zincblende GaAs (F-43m, no. 216), interstitial carbon atom, charge +1, spin 1/2, about C2v symmetry, nucleus: As with 4 Ga at 2.43 to 2.46 Å, 5.55 Å from the atom with the most spin, mean of 4 alike; DD-PBE0 on HSE06 geometries; ⁷⁵As NQCC 5.85 MHz; spin density integrated over the atom's Voronoi cell 0.013 electrons